tetragonal tungsten disilicide (I4/mmm), neutral N in an interstitial position, 27-atom supercell at -1.2% equibiaxial strain parallel to (001), W-rich growth conditions by PET-OMAD-S (machine-learned potential) → defect formation enthalpy ΔH<sub>f</sub> 2.8 eV
fluorite-type cobalt disilicide(110) surface (Fm-3m), d<sub>slab</sub> = 9.5 Å by DFT (PBE) → WF 4.9 eV [observed: CoSi2 (Fm-3m): work function 4.55 eV (polycrystal)]
Ni<sub>4</sub>Mn (I4/mmm) by DFT (PBEsol) (remark: doubtful) → formation energy per atom 0.0 eV atom⁻¹
GaAlCd<sub>2</sub>Y<sub>6</sub>S<sub>14</sub> (P3) by DFT (PBEsol) → effective mass of electrons 0.57 mₑ